Calculated properties

formula, functional, valence-band edge of Ba4As2O above that of InP [eV], conduction-band edge of Ba4As2O above that of InP [eV]
Ba4As2O(001)/InP(100) interface, r2SCAN+rVV10 with HSE06 band edges, 0.434, 0.184